First-principles data

Crystal  Symmetry  Theory  Result
LaRbSe4  P4/nbm, no. 125  r2SCAN+rVV10  calculated density 5.00 g/cm^3; E_compound − E_competing phases 7 meV per atom; cohesive energy 4.06 eV per atom
Mn15PbO4F24  Cm, no. 8  r2SCAN+U  calculated density 4.72 g/cm^3; E_compound − E_competing phases 20 meV per atom